Simulation summary

At the rev-vdW-DF2 level, Zr(CH3C(CH2)CH3)Cl3 adsorbed on Al-terminated D023-ZrAl3(110) shows a shortest bond from adsorbate Zr to surface Al of 2.88 Å, a shortest bond from adsorbate Zr to surface Zr of 2.99 Å, a shortest bond from adsorbate C to surface Al of 2.09 Å, a shortest bond from adsorbate Cl to surface Al of 2.41 Å, a Zr-C bond length within the adsorbate of 2.56 Å and a Zr-H bond length within the adsorbate of 2.24 Å.